| crystal | system | method | remark | result |
|---|---|---|---|---|
| bare Rh(111) | C atom (bonded to 3 H and C; one of 3 alike) of intact adsorbed tBuOH, coverage 1.01 per nm² | RPBE ΔSCF on r²SCAN+rVV10 geometries | not checked against measurements | core-level C 1s binding-energy shift (relative to C bonded to 3 H and C in gaseous tBuOH, after adding the adsorbate-free surface's work function) -0.93 eV |
| ZrO2:(Y,W) in the polar Pca2₁ phase, on 6.25% and 3.12% of cation sites respectively | stress-free cell, one SQS of composition Zr29Y2WO64, uniform +P to -P reversal, polar ↔ spacer layers | r²SCAN+rVV10 | not checked against measurements | switching barrier Eb 32.2 meV per formula unit; energy of the switched state relative to the initial state, with the dopant sites unchanged 0.5 meV per formula unit; half the switched polarization along c 52.8 μC/cm² |